Calculated properties

[rev-vdW-DF2] Nb3Mo2Rh (P4/mmm): mean density of states in a window of roughly ±0.2 eV centred on EF = 0.692 states/eV per atom
[SevenNet-l3i5 (machine-learned potential)] Bi2 Ge1 In4 S1 (I-42m, #121) (remark: without LO-TO splitting): highest optical phonon frequency at Γ = 194 cm^-1
[r2SCAN] Cd1 Hg1 Se2 (P3m1, #156): E_form = -0.50 eV per atom
[OFR2] Mn1 Zn3 Zr2 (R-3m, #166) (remark: doubtful: it includes the strain energy of another functional's geometry): E_form = -0.29 eV per atom
[HSE06+D3(BJ)] C2 Ge1 Si1 (P-6m2, #187), external pressure of 3 GPa: calculated direct band gap = 2.300 eV
[PBE0] Al1 Ga1 N3 Sc1 (I4mm, #107), +0.8% uniaxial deformation along [001]: calculated energy band gap = 2.74 eV
[r2SCAN+SOC] Al1 Nb1 Ta1 (I4mm, #107): mean density of states in a window of roughly ±0.2 eV centred on EF = 0.980 states/eV per atom, mean Fermi velocity ⟨vF⟩ = 2.810 10⁵ m/s
[SevenNet-l3i5 (machine-learned potential)] Li1 N1 Se1 Sr2 (P4/mmm, #123) (remark: without LO-TO splitting): highest optical phonon frequency at Γ = 501 cm^-1
[PBEsol] K2 S4 Sn1 Sr1 (I-42m, #121): mean atomic volume = 26.1 Å3/atom
[TPSSh] In1 K1 S2 (R3m, #160), constrained to the TlInS2 lattice: calculated energy band gap = 2.83 eV
[LDA] FeCo4Mn (P6/mmm), -2.4% uniaxial strain along [0001]: net spin moment = 0.05 μB/atom
[vdW-DF3-opt1] Ba3 Sr1 (P-6m2, #187) (remark: doubtful): mean Fermi velocity ⟨vF⟩ = 2.048 10⁵ m/s
[LDA] Ga1 In3 P1 Sb3 (Amm2, #38): E_form = -0.07 eV per atom
[PET-OMat-S (machine-learned potential)] Cd2 Hg1 Se1 Te2 (Cm, #8), +1.12% shear deformation between [001] and [010]: lowest zone-center optical phonon frequency (negative if imaginary) = 26.95 cm^-1
[r2SCAN+D3(BJ)] LaHBrI (R3m), at 2 GPa (remark: without LO-TO splitting): highest optical phonon frequency at Γ = 1001 cm^-1
[LDA] Au1 Mo1 Ru1 (I4mm, #107): E_form = 0.23 eV per atom
[r2SCAN] Zn2SnTe2Se2 (P2): mean atomic volume = 29.0 Å3/atom
[r2SCAN] Ba1 Mg2 O8 P2 (R-3, #148) (remark: without LO-TO splitting): highest optical phonon frequency at Γ = 1172 cm^-1
[PET-OMAD-S (machine-learned potential)] Ag1 Cu5 (P4/mmm, #123), +0.75% uniaxial deformation along [110]: mean atomic volume = 12.3 Å3/atom
[PET-OMAD-S (machine-learned potential)] Cu2GaAlSe4 (I-4), +1.8% shear strain between [110] and [001]: lowest zone-center optical phonon frequency (negative if imaginary) = 58.68 cm^-1
[LDA] Au2 Cu1 In6 Pd3 (R-3, #148) (remark: doubtful: it includes the strain energy of another functional's geometry): E_form = -0.29 eV per atom
[HISS] Cd2 Cu1 Ti2 Zr1 (I4/mmm, #139), constrained to the ZrTi2CuIn2 lattice: net spin moment = 0.58 μB/atom
[PET-OMat-S (machine-learned potential)] Al1 Bi1 Ga1 Sb1 (Cc, #9), +3% shear deformation between [001] and [010]: strain energy Es = 2.254 meV/atom, shear component of the stress tensor = 0.779 GPa
[sX-LDA] Pb1 Sr4 Te5 (I4/mmm, #139): calculated energy band gap = 1.65 eV